DFT results

r2SCAN run on AgAuAlAsS4 (P1) finished: Hill shear modulus = 15.62 GPa, modulus of elasticity (Hill average) = 40.96 GPa, highest phonon frequency at q = 0 for the cell used in the calculation = 502.0 cm⁻¹, Poisson's ratio from the Hill-averaged bulk and shear moduli = 0.311, longitudinal sound velocity vl (polycrystalline) = 3.384 km s⁻¹, speed of sound (shear waves, polycrystal) = 1.773 km s⁻¹